According to r2SCAN with a full core hole, an O atom (neighbours Ga at 1.83 Å (which has 4 O), Ga at 1.83 Å (4 O), In at 2.08 Å (5 O)) in amorphous InGaZnO4 of low density (5.53 g/cm³) (defect-free, quenched sample 4, 1 eV broadening, energy scale calibrated to ZnO's measured peak) (remark: such values missed their lab check; a learned potential made the glass) has a leading-edge position of the O K-edge XAS at σ_abs = 0.25 Mb of 533.07 eV, an intensity-weighted mean energy of the O K-edge absorption (528–548 eV) of 538.66 eV and a photon energy at the only peak of the oxygen K-edge X-ray absorption spectrum of 535.5 eV.